Calculated properties

[r²SCAN] Cd1 I6 Mn2 (P-31m): r2SCAN saturation magnetization μ_0M_s = 0.00 T
[r²SCAN] Mn2 Si2 Y1 (I4/mmm): r2SCAN saturation magnetization μ_0M_s = 0.00 T
[r²SCAN] η-Fe5Si3: r2SCAN saturation magnetization μ_0M_s = 0.00 T
[r²SCAN] Co1 Pt4 (I4/mmm): r2SCAN saturation magnetization μ_0M_s = 0.55 T, magnetocrystalline anisotropy field from self-consistent r2SCAN calculations = 4.3 T, theoretical limit of the maximum energy product (self-consistent r2SCAN) = 61 kJ/m³, hardness parameter κ from self-consistent r2SCAN calculations = 1.97
[r²SCAN] Al3 Fe4 (I4/mmm): r2SCAN saturation magnetization μ_0M_s = 0.00 T
[r²SCAN] Co1 Fe8 (I4/mmm): r2SCAN saturation magnetization μ_0M_s = 2.58 T
[r²SCAN] Tc3Co (P63/mmc): r2SCAN saturation magnetization μ_0M_s = 0.12 T
[r²SCAN] α-iron trifluoride: r2SCAN saturation magnetization μ_0M_s = 0.00 T
[r²SCAN] Mn3Fe2Si3 (P63/mcm): r2SCAN saturation magnetization μ_0M_s = 1.55 T, magnetocrystalline anisotropy field from self-consistent r2SCAN calculations = -0.2 T, theoretical limit of the maximum energy product (self-consistent r2SCAN) = 0 kJ/m³, hardness parameter κ from self-consistent r2SCAN calculations = 0.00
[r²SCAN] Al2 B2 Fe1 (P4/mbm): r2SCAN saturation magnetization μ_0M_s = 0.00 T
[r²SCAN] YMn2B6 (Immm): r2SCAN saturation magnetization μ_0M_s = 0.00 T
[r²SCAN] B4 Ca1 Fe4 (P42/n): r2SCAN saturation magnetization μ_0M_s = 0.00 T
[r²SCAN] Ca5 Mn3 O24 Ti5 Y3 (P1): r2SCAN saturation magnetization μ_0M_s = 0.31 T
[r²SCAN] Al1 Fe2 Ni5 (I4/mmm): r2SCAN saturation magnetization μ_0M_s = 1.03 T
[r²SCAN] Cr3Se8 (R-3): r2SCAN saturation magnetization μ_0M_s = 0.41 T, magnetocrystalline anisotropy field from self-consistent r2SCAN calculations = 4.0 T, theoretical limit of the maximum energy product (self-consistent r2SCAN) = 33 kJ/m³, hardness parameter κ from self-consistent r2SCAN calculations = 2.21
[r²SCAN] F6 Rh1 Zn1 (R-3): r2SCAN saturation magnetization μ_0M_s = 0.12 T